formula & symmetry & functional & theoretical band gap [eV] \\
\hline
PbGe$_3$SSe$_3$ & Pm, monoclinic & PBE0@PBE & 1.65 \\